DFT results

According to HISS, the (11-20) surface of dhcp FeH (P63/mmc) (5.2 Å film) has a net spin moment of 1.5 μB/atom.

At the r2SCAN level, a (001) film of La3Y2Au3 (about 11 Å thick (on the ordered crystal's own axes)) shows a DOS within ~0.2 eV of E_F of 1.340 states/eV per atom.

At the r2SCAN level, the (11-20) surface of ScMoO2 (R-3m) (10.6 Å film) shows a work function of 2.2 eV.

According to HSE06, the (100) surface of Co3Pd (I4/mmm) (7.2 Å film) (remark: doubtful: the run may have ended in a false, metastable or unconverged electronic or spin state) has a work function of 4.3 eV.

According to HISS, tetragonal ZnNdAsO (P4/nmm, #129) has a net spin moment of 0.8 μB/atom.

At the OFR2 level, VWCr2 (P4/mmm) shows a DOS within ~0.4 eV of E_F of 0.632 states/eV per atom.

According to MACE-MPA-0+D3(BJ) (machine-learned potential), triclinic Re2S3Se (P-1, #2) (remark: without LO-TO splitting) has a maximum zone-center phonon frequency (no LO-TO splitting) of 411 cm-1.

According to mBEEF, the (100) surface of La2Pd4P3 (I-4m2) (4.2 Å film) has a work function of 3.9 eV.

According to r2SCAN, the (100) surface of tetragonal AgSr8 (I4/mmm, #139) (6.8 Å film) has a nearest-neighbor distance averaged over all atoms of 3.831 Å, a film thickness (nucleus to nucleus) of 5.886 Å and a shortest interatomic contact of 3.554 Å.

According to HSE06, a tin atom occupying a silicon lattice site in orthorhombic PdScSi (Pnma, #62) (1 in 8) has a substitutional energy of 0.6 eV.

At the BEEF-vdW level, Cd3ZnSTeSe2 (Amm2) shows a Voigt–Reuss–Hill shear modulus of 14.02 GPa, a modulus of elasticity (Hill average) of 37.74 GPa, a frequency of the highest optical mode at Γ in the computed cell of 225.6 cm-1, an energy relative to the composition-weighted average of Cd3ZnSTe3 and Cd3ZnSSe3 in their Amm2 forms of 23.08 meV per atom, a Poisson's ratio (Voigt–Reuss–Hill average) of 0.346 and a polycrystalline longitudinal elastic wave velocity v_l of 3.422 km/s.

At the r2SCAN level, the (110) surface of MnAgAl2 (P4/mmm) (9.8 Å film) (remark: doubtful) shows a DOS within ~0.2 eV of E_F of 0.430 states/eV per atom and a degree of spin polarisation around E_F of -15.37 %.

According to r2SCAN+SOC, a neutral platinum vacancy defect (site 5 of 7) in monoclinic Al5Pt11 (P2/m, #10) (32-atom cell, Pt-rich) (remark: doubtful: it includes the strain energy of another functional's geometry) has a formation energy E_f of 1.8 eV.

According to r2SCAN+SOC, cubic RaPo (Fm-3m, #225) has a direction-averaged hole mass m_h (harmonic mean) of 0.222 m0.

According to PET-MAD-S 1.6 (machine-learned potential), Ra2Bi3SbO12 (C2) has a compression modulus of 73 GPa.

At the r2SCAN+D3(BJ) level, a neutral Ga-on-In antisite (site 1 of 4) in In4Ga4Se7Te (Pm) (32-atom cell) shows an average outward displacement of the defect's nearest neighbors of -0.139 Å and a maximum change in position of a host atom of 0.163 Å.

According to GFN1-xTB (tight binding), a neutral Si-on-C antisite in Ge2SiC (R3m) (28-atom cell) has a DOS within ~0.4 eV of E_F of 0.225 states/eV per atom.

At the TM level, triclinic Zn10Ni2Sc (P-1, #2) shows a DOS within ~0.4 eV of E_F of 0.429 states/eV per atom.

At the PBEsol level, tetragonal Pt14CoMo (P4/mmm, #123) shows a DOS within ~0.4 eV of E_F of 1.207 states/eV per atom, a degree of spin polarisation around E_F of -10.13 % and a maximum local spin moment of 2.079 μB.

According to HSE06, an oxygen atom occupying a fluorine lattice site in orthorhombic Pb3Sr5F (Fmmm, #69) (1 in 4) has a DOS within ~0.4 eV of E_F of 0.500 states/eV per atom.

According to MACE-MPA-0 (machine-learned potential), monoclinic Cu2Ru2NiIr (C2/m, #12) has a Voigt–Reuss–Hill shear modulus of 99.06 GPa, a modulus of elasticity (Hill average) of 258.4 GPa, a frequency of the highest optical mode at Γ in the computed cell of 214.3 cm-1, an energy relative to the composition-weighted average of IrNi3Cu2 and IrRu3Cu2 in their P-3m1 forms of 28.72 meV per atom, a Poisson's ratio (Voigt–Reuss–Hill average) of 0.304 and a polycrystalline longitudinal elastic wave velocity v_l of 5.347 km/s.

According to HSE06, the (100) surface of monoclinic AlIn4P2Sb3 (C2, #5) (14.6 Å film) has an ionisation energy of 4.5 eV.

At the HSE06 level, a titanium atom occupying a molybdenum lattice site in trigonal MoTaAs2 (P-3m1, #164) (1 in 9) shows a DOS within ~0.4 eV of E_F of 0.335 states/eV per atom.

At the HSE06 level, a scandium atom occupying a barium lattice site (6-fold site) in mazorite (Ba3P2O8) (16.7% Sc) (remark: doubtful: the cells may differ in a second way, such as a distortion that only some of them made, so their differences needn't come from the stated change) shows a mean distance between the dopant and its 6 nearest neighbours of 2.432 Å.